Simulation summary

MgBeTe4 (P21/c) was studied in HSE06@PBE, where its theoretical direct band gap equals 1.113 eV.
Within HSE06@PBE, beta-SnS (-1.2% uniaxial strain parallel to [001]) is found to have a theoretical band gap of 0.5 eV. In the lab, unstrained SnS (orthorhombic, Pnma) shows a band gap of 1.08 eV (single crystal, 300 K, indirect, optical absorption).
Within revPBE, dhcp Al is found to have an electronic DOS in a window of about ±0.2 eV centered on the Fermi energy of 0.414 states/eV per atom and an avg. Fermi velocity vF of 13.01 10⁵ m/s.
Within MACE-MPA-0 (machine-learned potential), Li2CaSi2O6 (#148) is found to have a bulk modulus K of 36 GPa.
Within BLYP, Ga6SbBi5 (#8) (-4.5% uniaxial strain parallel to [010]) is found to have a volume per atom of 35 Å³/atom.
TiYTa2O8 (#5) was studied in PBEsol+U (remark: doubtful), where its reciprocal of the direction-averaged inverse hole effective mass equals 6.055 m0.
A sheet of SnPtS4 (+1% uniaxial strain along a shortest lattice vector) was studied in BLYP, where its reciprocal of the direction-averaged inverse hole effective mass equals 0.556 m0, its energy relative to the unstrained structure equals 0.823 meV per atom and its 2D uniaxial stress σ (positive in tension) equals 0.736 N/m.
CuGaO2 (#187) was studied in GGA-PBEsol, where its mass density equals 6.059 g/cm³, its unit-cell parameter a equals 3.522 angstrom and its avg. NN distance at the Ga site (5 neighbors) equals 2.063 angstrom. Experimentally, CuGaO2 (R-3m) has a density of 6.034 g/cm³ (X-ray).